DFT results

formula & symmetry & case & theory & remark & result \\
\hline
HfCp2Me2 adsorbed on hydroxylated monoclinic HfO2(-111), with 2.3 terminal OH and 2.3 bridging OH per nm² & - & associative (non-dissociative) adsorption at 0.76 nm⁻² & RPBE-D3//r2SCAN+rVV10 & not checked against measurements & adsorption energy (negative if bound) -1.03 eV \\
Ti at the (21$\bar{3}$1) twin boundary in hcp Ru & - & preferred segregation site, areal solute density 1/0.93 nm⁻² & r2SCAN meta-GGA & - & shortest Ti-Ru distance from the solute 2.49 Å; Bader charge of the Ti solute 1.46 e; Voronoi volume of the Ti solute 16.2 Å³ \\
layered hexagonal (held flat) GaN with Sc on 41.7% of the cation sites & - & clamped to the wurtzite phase's (0001) plane at -3% biaxial strain, one quasi-random Ga28Sc20N48 cell & r2SCAN+rVV10 & not checked against measurements & lattice constant a 3.233 Å; lattice constant c 5.137 Å \\
bare Si(100), with buckled dimers (p(2×2)) & - & etch step NF3(g) → F (on 1 Si) + NF2 (on 1 Si) (NF3 breaking its N-F bond), 1.18 nm² cell & transition-state theory on rev-vdW-DF2//r2SCAN+rVV10 & not checked against measurements & log10 of the rate of crossing the barrier in s⁻¹ (from the gas at 1 Torr, per free site, 25 °C) 4.3; log10 of the rate of crossing the barrier in s⁻¹ (from the gas at 1 Torr, per free site, 250 °C) 3.2; log10 of the rate of crossing the barrier in s⁻¹ (from the gas at 1 Torr, per free site, 600 °C) 2.9 \\
GaN & No. 186 & Zn substituting for Ga at a prismatic stacking fault (PSF) on (11$\bar{2}$0), displacement vector 1/2[1$\bar{1}$01], charge state -1 & r2SCAN meta-GGA & not checked against measurements & segregation energy (on the site nearest the fault plane, negative if bound) -0.142 eV \\
non-crystalline In–Ga–Zn oxide with [In]:[Ga]:[Zn] = 3:1:2 & - & O atom (bonded to 4 In; 2.90 Å from the defect) at an O vacancy holding one H (charge +1; as H on metal; the missing O was bonded to 3 In and 1 Zn; nearest metals Zn at 2.0 Å, In at 2.2 Å, In at 2.5 Å, In at 2.5 Å and In at 3.6 Å) & HSE06 on r2SCAN geometries & such values missed their lab check; a learned potential made the glass & quadrupole coupling C_Q of ¹⁷O 3.11 MHz \\
Cu self-diffusion in bulk fcc Cu & - & - & r2SCAN meta-GGA & this method missed its lab check & migration barrier of the Cu vacancy 0.80 eV; migration barrier of the Cu self-interstitial 0.13 eV \\
the gas-phase reaction AsH2Ph → AsH + C6H6 & - & - & r2SCAN-D4//PBE0-D3(BJ) & not checked against measurements & reaction enthalpy at 298 K 123.4 kJ/mol \\
one Ni atom on a free-standing 1H-MoSe$_{2}$ sheet with an isolated Mo vacancy & - & - & r2SCAN+rVV10 & this method missed its lab check & binding energy (at its deepest site, against the free atom, positive if bound) 7.22 eV; energy relative to the free atom (at the transition state for passing through) -7.04 eV; energy relative to bulk Ni (at its deepest site) -2.37 eV; energy relative to bulk Ni (at the transition state for passing through) -2.19 eV; energy relative to an adatom on the pristine sheet (at its deepest site) -4.38 eV; energy relative to an adatom on the pristine sheet (at the transition state for passing through) -4.20 eV \\
H_i point defect near the interface of a-HfO$_{2}$ on a-InGa$_{3}$Zn$_{2}$O$_{8}$ & - & 0.9 Å into the amorphous InGa3Zn2O8 from interface 1, bonded to 1 O at charge +1, bonded to 1 O at charge -1, Fermi level at the VBM of amorphous InGa3Zn2O8, against H2 molecules & r2SCAN meta-GGA & one site in one model; not checked against measurements & formation energy (charge +1) -2.69 eV \\
the gas-phase dissociative ionization e⁻ + BH2(tBu) → BH(tBu) + H⁺ + 2 e⁻ & - & - & CCSD(T)//ωB97X-D3(BJ) & not checked against measurements & thermochemical threshold energy at 0 K 18.05 eV \\
gas-phase reaction CH3CH(CH3)NCCHNC(CH3)CH3 → CH3C(CH3)NCHCN + CH3CHCH3 & - & - & r2SCAN+rVV10//PBE0-D3(BJ) & not checked against measurements & reaction enthalpy at 298 K 162.3 kJ/mol \\
clean (110) facet of Mo & - & reaction Mo(cht)(CO)3 → Mo(cht)(CO)2* + CO* (Mo(cht)(CO)3 = tricarbonyl(cycloheptatriene)molybdenum) at a full inhibitor layer of butanal (bound by butanal → C4H7O* + ½ H2; 5.9 per nm²), A = 1.54 nm² per cell & rev-vdW-DF2//r2SCAN+rVV10 & not checked against measurements; from a constrained structure, not a true saddle & transition-state energy (relative to the separated reactants) 4.48 eV; activation barrier (from the adsorbed state) 4.94 eV; shift of the transition-state energy by the inhibitor (inhibited less uninhibited surface, each at its best site) 9.42 eV \\
non-crystalline In–Ga–Zn oxide with [In]:[Ga]:[Zn] = 2:1:3 & - & Zn atom (bonded to 4 O; 3.49 Å from the defect) at interstitial H (charge -1; as a hydroxyl; nearest metals Zn at 2.5 Å, Zn at 2.6 Å, In at 2.7 Å, In at 2.9 Å and Zn at 2.9 Å) & LAK on r2SCAN geometries & such values missed their lab check; a learned potential made the glass; it may ionize in a larger cell; metals trap two of the electrons, and in HSE06 such forms are almost never as stable as charge +1 & quadrupole coupling C_Q of ⁶⁷Zn 22.9 MHz \\
m-ZrO$_{2}$ & - & H interstitial (H$_\text{i}$), charge 0, spin 1/2, about C1 symmetry, nucleus: Zr with 7 O at 2.05 to 2.30 Å, 5.71 Å from the atom with the most spin & PBEsol on HSE06 geometries & hardly checked against measurements for such a metal; this charge is never the stable one; much of the isotropic part may be the PAW potential's error; the isotropic part is numerically unsure by about 3 MHz; the orbital term is left out, and may be large; the isotropic part lacks core polarization & isotropic ⁹¹Zr hyperfine coupling a -6.71 MHz \\
hydrogen interstitial defect in a-In-Ga-O, In/Ga = 1/1 & - & charge +1, H bonded to an O whose neighbours are Ga at 2.10 Å, In at 2.19 Å, In at 2.28 Å, next O at 2.02 Å from the H & r2SCAN meta-GGA & a learned potential made the glass; this method's wavenumbers just missed their lab check & harmonic O-H stretch wavenumber 3560 cm-1; O-H bond length 0.975 Å; Bader charge of H 0.60 e \\
Zn_Sn in free-standing monolayer 1T-SnS$_{2}$ & - & - & r2SCAN+rVV10 & one charge is never the lowest in HSE06 (negative U); such values missed their lab check & transition level above valence band (0/-1) 1.42 eV; transition level below conduction band (0/-1) 0.53 eV; transition level relative to the vacuum level (0/-1) -5.69 eV; transition level above valence band (-1/-2) 1.68 eV; transition level below conduction band (-1/-2) 0.27 eV; transition level relative to the vacuum level (-1/-2) -5.43 eV \\
Co on W's site beside a vacancy of S in free-standing monolayer 2H-WS2 & - & - & dielectric-dependent range-separated hybrid r2SCAN & such values missed their lab check & transition level above valence band (-1/-2) 3.10 eV; transition level below conduction band (-1/-2) -0.17 eV; transition level relative to the vacuum level (-1/-2) -3.33 eV \\
the reaction Si2H6* → 2 SiH3* on Si-terminated Mo3Si(110) & - & - & harmonic transition-state theory on optB88-vdW//rev-vdW-DF2 & the same calculation in rev-vdW-DF2 missed its lab check on barriers; an adsorbate has partly split; an earlier saddle may be higher & log10 of the forward rate constant in s⁻¹ (200 °C) 11.5; log10 of the forward rate constant in s⁻¹ (300 °C) 11.7; log10 of the forward rate constant in s⁻¹ (400 °C) 11.9 \\
single Al atom on S-deficient freestanding monolayer 1T-TiS$_{2}$, with a closest pair of S atoms removed from the top and bottom surfaces & - & - & rev-vdW-DF2 on r2SCAN+rVV10 geometries & not checked against measurements; the empty opening is metastable; assumes that the spin changes freely & barrier to pass through the sheet from where it lands 1.22 eV \\
non-crystalline In–Ga–Zn oxide with [In]:[Ga]:[Zn] = 4:2:3 & - & In atom (bonded to 5 O; 3.90 Å from the defect) at an O vacancy holding one H (charge +1; as H on metal; the missing O was bonded to 1 In, 1 Ga and 2 Zn; nearest metals Ga at 1.7 Å, Zn at 2.1 Å, In at 2.5 Å, Zn at 2.8 Å and Zn at 3.5 Å) & LAK on r2SCAN geometries & such values missed their lab check, which had only other elements; a learned potential made the glass & quadrupole coupling C_Q of ¹¹⁵In 232 MHz \\
a Si dangling bond (backed by two Si and one O) near the interface of Al2O3 on Si(001) & - & 0.6 Å into the Si from interface 1, the upper (001) face of Si against Al2O3, total charge 0, reaction: Si• + HF → Si-F + H & RPBE & one path at one site in one model; a route with other bond changes is lower; the released atom ends up bonded, not free; not checked against measurements & energy of the transition state relative to the neutral dangling bond alone and HF in the gas 1.29 eV \\
non-crystalline In–Ga–Zn oxide with [In]:[Ga]:[Zn] = 1:2:1 & - & O atom (bonded to 1 In, 1 Ga and 2 Zn; 3.09 Å from the defect) at interstitial H (charge -1; as H on metal; nearest metals Ga at 1.6 Å, Zn at 2.1 Å, Ga at 2.7 Å, Ga at 3.1 Å and Ga at 3.2 Å) & LAK on r2SCAN geometries & such values missed their lab check; a learned potential made the glass; usually not the lowest form at this charge; includes a lasting rearrangement of the glass & quadrupole coupling C_Q of ¹⁷O -1.85 MHz \\
chromium-doped HfO$_{2}$ in the polar Pca2_1 phase, Cr on 6.25% of cation sites with compensating V_O on 1.56% of O sites & - & σ = 0, single SQS configuration, Hf$_{30}$Cr$_{2}$O$_{63}$ & r2SCAN meta-GGA & not checked against measurements & Hill bulk modulus 206 GPa; Hill shear modulus 108 GPa \\